DFT results

1. lanthanum diarsenide [Cc, #9], Sn_As, Wyckoff site 4a, (x, y, z) = (0.31, 0.03, 0.68), atomic chemical potentials minimizing the defect formation energy: r²SCAN with HSE06 band edges formation energy with Fermi level in mid gap 1.06 eV
2. 4H-SiC [P63mc], Ge on Si's site next to a vacancy of Si: HSE06 (remark: Ge_Si–v_Si can rearrange into a lower defect; v_Si can rearrange into a lower defect) binding energy (positive if they attract) (Ge_Si(0) + v_Si(-1) → Ge_Si–v_Si(-1)) -0.05 eV, binding energy (positive if they attract) (Ge_Si(0) + v_Si(-2) → Ge_Si–v_Si(-2)) -0.03 eV, binding energy (positive if they attract) (Ge_Si(0) + v_Si(-3) → Ge_Si–v_Si(-3)) -0.07 eV
3. CuAlTeSe [I2_12_12_1, #24], (011) facet, outermost layer Cu, subsurface Se, from the bulk band edges: HSE06 electron affinity 3.75 eV
4. Ba2SrO3 [Immm, #71], N_O, Wyckoff 2d, x = 0.5, y = 0, z = 0.5: r²SCAN with HSE06 band edges emission width at 300 K (hole capture at charge -1) 0.51 eV
5. V3Se4 [C2/m, #12], v_V^{0}, Wyckoff 2a, (x, y, z) = (0, 0, 0), V-rich chemical potentials: r2SCAN unrelaxed formation energy 2.51 eV, change of net moment 2.8 μB
6. BaCF [C2/m, #12], (001) facet, outermost layer F, subsurface Ba, from the bulk band edges: HSE06 electron affinity 0.88 eV
7. GeAsS [Pnna], Cl on S's site: DD-RSH-CAM (remark: further charges may be stable) transition level above valence band (+1/-1) 1.87 eV, transition level below conduction band (+1/-1) 0.95 eV
8. HgCdTe2 [Pmn2_1, #31], Te_Cd, growth conditions most conducive to defect formation: r²SCAN+rVV10 with HSE06 band edges formation energy with Fermi level in mid gap 1.27 eV
9. CaAl2SiO6 [Cc, #9], Al_Si: r²SCAN with HSE06 band edges (remark: further charges may be stable) unpaired electrons (charge 0) 1, unpaired electrons (charge -1) 0.00
10. HoRh [Pm-3m, #221], (111) facet, outermost layer half a layer of Rh, subsurface Ho: r2SCAN surface energy 1.59 J/m²
11. wurtzite aluminium nitride [P6_3mc, #186], Fe_Al: HSE06 emission width at 300 K (hole capture at charge -1) 0.59 eV
12. rock-salt SrSe [Fm-3m], (100) surface, ending in SrSe over SrSe: r²SCAN+rVV10 surface energy 0.52 J/m²